r2SCAN molecular dynamics predicts that the recoil ejection of Au from the surface of bare Au(100) surface (kick along the outward normal to the Au atom, which has 8 Au-Au bonds to the surface and is outermost, 1.35 nm² cell at 0 K) (remark: this method missed its lab check on differences between elements' cohesive energies; from the kinematics of one elastic head-on hit from behind, so not a sputtering threshold) has a minimum He ion energy to give the threshold recoil of 55.5 eV, a minimum Ne ion energy to give the threshold recoil of 12.9 eV, a minimum Ar ion energy to give the threshold recoil of 7.73 eV, a minimum Kr ion energy to give the threshold recoil of 5.18 eV, a minimum Xe ion energy to give the threshold recoil of 4.52 eV and a minimum electron energy to give the threshold recoil of 301 keV.
r2SCAN molecular dynamics predicts that the recoil ejection of Cl from the surface of AlN(0001), with NH2 on three in four of the top Al atoms and NH3 on the rest, then modified (NH2 replaced by Cl: 1.0 per nm²) (kick along the outward normal to the Cl atom, which has 1 Cl-Al bond to the surface and lies 0.22 Å below the highest atom, 1.00 nm² cell at 0 K) (remark: not checked against measurements; it probably comes clear as an ion, and the cost of making it neutral is counted; from the kinematics of one elastic head-on hit from behind, so not a sputtering threshold) has a minimum He ion energy to give the threshold recoil of 18.5 eV, a minimum Ne ion energy to give the threshold recoil of 7.28 eV, a minimum Ar ion energy to give the threshold recoil of 6.76 eV, a minimum Kr ion energy to give the threshold recoil of 8.06 eV, a minimum Xe ion energy to give the threshold recoil of 10.1 eV and a minimum electron energy to give the threshold recoil of 99.1 keV.
r2SCAN molecular dynamics predicts that the recoil ejection of F from the surface of monolayer of MoS2, then modified (added F: 2.9 per nm²) (kick along the outward normal to the F atom, which has 1 F-Mo bond to the surface and is outermost, 1.40 nm² cell at 0 K) (remark: not checked against measurements; from the kinematics of one elastic head-on hit from behind, so not a sputtering threshold) has a minimum He ion energy to give the threshold recoil of 9.39 eV, a minimum Ne ion energy to give the threshold recoil of 5.40 eV, a minimum Ar ion energy to give the threshold recoil of 6.18 eV, a minimum Kr ion energy to give the threshold recoil of 8.96 eV, a minimum Xe ion energy to give the threshold recoil of 12.2 eV and a minimum electron energy to give the threshold recoil of 44.8 keV.